Task: estimate the GGA-PBE result for the (101) surface of AgO in P42/mmc (11.1 Å film) (remark: doubtful: it includes the strain energy of another functional's geometry).
Answer: surface energy 0.55 J/m²

Task: estimate the GGA-PBE result for the (0001) surface of Pt2Ga3 in P-3m1 (21.0 Å film) (remark: doubtful: it includes the strain energy of another functional's geometry).
Answer: surface energy 0.98 J/m²

Task: estimate the EAM (force field) result for the (10-10) surface of trigonal PdNi2 in P-3m1, No. 164 (9.1 Å film).
Answer: surface energy 1.68 J/m²

Task: estimate the GGA-PBE result for the (10-10) surface of Fe2P-type Pt2Ge (5.9 Å film) (remark: doubtful: it includes the strain energy of another functional's geometry).
Answer: surface energy 1.34 J/m²

Task: estimate the GGA-PBE result for the (11-20) surface of ferroelectric LiNbO3 in R3c, No. 161 (7.8 Å film).
Answer: surface energy 1.02 J/m²

Q: What does SevenNet-l3i5 (machine-learned potential) give for the (10-10) surface of NbSiC2 in P63mc (5.5 Å film)?
A: The surface energy is 1.76 J/m².

Q: What does PET-OMat-S (machine-learned potential) give for the (11-20) surface of trigonal GaBAs2 in P3m1, No. 156 (5.6 Å film)?
A: The surface energy is 0.39 J/m².

Q: What does PET-OMat-S (machine-learned potential) give for the (110) surface of L10 NiFe in P4/mmm (3.6 Å film)?
A: The surface energy is 2.45 J/m².

Q: What does MACE-MPA-0 (machine-learned potential) give for the (110) surface of tetragonal WMoN in I41md, No. 109 (4.5 Å film)?
A: The surface energy is 2.27 J/m².

Q: What does GGA-PBEsol give for the (010) surface of ottemannite Sn2S3 in Pnma, No. 62 (3.8 Å film)?
A: The surface energy is 0.23 J/m².

Q: What does PET-MAD-S 1.6 (machine-learned potential) give for the (100) surface of orthorhombic ordered In0.5Al0.5N in Pmn21, No. 31 (4.9 Å film)?
A: The surface energy is 1.79 J/m².

Task: estimate the BLYP result for the (11-20) surface of rhombohedral TaVC2 in R-3m, No. 166 (9.2 Å film) (remark: doubtful: it includes the strain energy of another functional's geometry).
Answer: surface energy 2.62 J/m²

Q: What does r²SCAN give for the (001) surface of FeB-type TiSi in Pnma, No. 62 (12.4 Å film)?
A: The surface energy is 2.59 J/m².

Task: estimate the RPBE result for the (001) surface of monoclinic PdSeS in P21/c, No. 14 (8.5 Å film) (remark: doubtful: it includes the strain energy of another functional's geometry).
Answer: surface energy 0.41 J/m²

Task: estimate the r²SCAN result for the (100) surface of monoclinic AlNbO4 in P21, No. 4 (4.9 Å film).
Answer: surface energy 1.11 J/m²

Task: estimate the MACE-MPA-0 (machine-learned potential) result for the (11-20) surface of wurtzite BN (7.6 Å film).
Answer: surface energy 2.81 J/m²

Task: estimate the SevenNet-0 (machine-learned potential) result for the (11-20) surface of CdHgSTe in R3m (4.4 Å film).
Answer: surface energy 0.06 J/m²

Q: What does GGA-PBEsol give for the (100) surface of tetragonal Ag2HgSiTe4 in I-42m, No. 121 (12.6 Å film)?
A: The surface energy is 0.39 J/m².

Task: estimate the PET-OMat-S (machine-learned potential) result for the (010) surface of orthorhombic ordered Mg0.25Zn0.75O in Amm2, No. 38 (4.0 Å film).
Answer: surface energy 2.48 J/m²

Task: estimate the GGA-PBEsol result for the (110) surface of V2MnFe in P4/mmm (8.0 Å film) (remark: doubtful).
Answer: surface energy 3.01 J/m²

Q: What does r²SCAN give for the (110) surface of RuNiGe2 in P4/mmm (8.5 Å film) (remark: doubtful: it includes the strain energy of another functional's geometry)?
A: The surface energy is 0.74 J/m².

Task: estimate the GGA-PBEsol result for the (100) surface of B-type Y2O3 (18.2 Å film).
Answer: surface energy 1.22 J/m²
In the lab, Y2O3 (monoclinic, C2/m) shows a mean surface energy of 2.78 J/m² (surface enthalpy).

Task: estimate the GGA-PBEsol result for the (010) surface of orthorhombic FeCoB2 in Pmc21, No. 26 (7.8 Å film).
Answer: surface energy 3.52 J/m²

Task: estimate the DFT-LDA result for the (001) surface of tetragonal PtCu2 in I4/mmm, No. 139 (4.9 Å film) (remark: doubtful: it includes the strain energy of another functional's geometry).
Answer: surface energy 2.11 J/m²

Q: What does PBE+D3 give for the (11-20) surface of wurtzite InSb in P63mc (11.7 Å film)?
A: The surface energy is 0.45 J/m².

Q: What does GGA-PBEsol give for the (001) surface of MnP-type PdSi in Pnma, No. 62 (9.1 Å film)?
A: The surface energy is 1.82 J/m².

Task: estimate the PET-OMat-S (machine-learned potential) result for the (100) surface of tetragonal HfCoNiSi2 in I-4m2, No. 119 (7.5 Å film).
Answer: surface energy 2.18 J/m²

Q: What does DFT-LDA give for the (11-20) surface of trigonal PtSTe in P3m1, No. 156 (7.7 Å film) (remark: doubtful: it includes the strain energy of another functional's geometry)?
A: The surface energy is 1.24 J/m².

Q: What does GGA-PBEsol give for the (001) surface of tetragonal TeO2 in P43212, No. 96 (7.4 Å film)?
A: The surface energy is 0.17 J/m².

Task: estimate the r²SCAN result for the (100) surface of FeB-type HfSi in Pnma, No. 62 (6.8 Å film).
Answer: surface energy 2.57 J/m²

Q: What does GGA-PBEsol give for the (100) surface of monoclinic BaLa2Cl8 in C2/m, No. 12 (4.2 Å film)?
A: The surface energy is 0.27 J/m².

Task: estimate the GGA-PBEsol result for the (010) surface of MoFe in Cmme (6.3 Å film).
Answer: surface energy 2.84 J/m²